Formula; Space group; System; Method; Remark; ΔQ (-1/-2) [amu^½ Å]; Maximum ionic displacement between the -1 and -2 charge states [Å]
monoclinic HfO2; P21/c; Pd on Hf's site, net spin 1 μB at charge -1 and 0 μB at charge -2, in a metastable form at charge -2; DD-r2SCAN; a lower electronic state was found; 2.43; 0.26